Simulation summary

crystal  symmetry  theory  remark  energy of mixing ΔE_mix (reference states: BaTiO3 and SrTiO3, both in space group Amm2) [meV per atom]
ordered Ba0.5Sr0.5TiO3  Imm2  LDA  doubtful: it includes the strain energy of another functional's geometry  8.004